Q: What does DD-PBE0 on HSE06 geometries give for the complex formed by a vacancy on the Ga sublattice and F incorporated on the N sublattice in hexagonal GaN (charge +1, spin 1, about Cs symmetry, nucleus: Ga with 4 N at 1.87 to 1.98 Å, 4.68 Å from the atom with the most spin) (remark: the ground state is unsure)?
A: The ⁶⁹Ga quadrupolar coupling constant C_Q is -24.4 MHz and the N↑ − N↓ in the atom's Voronoi cell is 0.001 electrons.

Q: What does DD-PBE0 on HSE06 geometries give for Mn incorporated on the Ga sublattice in β-Ga2O3 (charge 0, spin 2, on the Ga site with 6 O at a mean 2.00 Å, about C1 symmetry, nucleus: Ga with 4 O at 1.83 to 1.87 Å, 3.28 Å from the atom with the most spin, mean of 2 alike)?
A: The ⁶⁹Ga quadrupolar coupling constant C_Q is 14.8 MHz and the N↑ − N↓ in the atom's Voronoi cell is 0.003 electrons.